First-principles data

ωB97M-V/C-PCM//B3LYP-D4 run on the aqueous cleavage of the In-O bond of In(OH)2(H2O)-OGa(OH)2(H2O) (a cluster model of an oxide of In, Ga, Zn or Sn, such as IGZO or ITO) by HF2⁻, 3 further explicit waters, etchant at 1 mol/L, a path on which the metal first binds the new group (remark: this method missed its lab check; includes the metal's uptake of water; the metal may hold too few waters; forms with a further bridge, which can be much lower, were left out) finished: Gibbs energy ΔG of the post-reactive complex relative to the reactants at infinite separation (25 °C) = -88.4 kJ mol⁻¹
ωB97M-V/SMD//B3LYP-D4 run on attack of two HF molecules in water that cleaves the Mo–O bond of MoO2(OH)-OMoO2OH (a molecular model of MoO3), 3 more waters included explicitly, 1 mol dm⁻³ etchant with its components already associated, metal first takes up the new ligand (remark: this method missed its lab check; includes the metal's uptake of water; the metal may hold too few waters; forms with a further bridge, which can be much lower, were left out) finished: Gibbs energy ΔG of the post-reactive complex relative to the reactants at infinite separation (25 °C) = -19.0 kJ mol⁻¹